First-principles data

crystal  symmetry  system  functional  volume per atom [Å³ per atom]
ZrNb₂MoGe₄ (zirconium niobium molybdenum germanide)  R-3m  -  r2SCAN meta-GGA  17
intermetallic Hf₂Co₃Ni₄  C2/m  -0.8% isotropic strain within the (010) plane  SevenNet-l3i5 (machine-learned potential)  13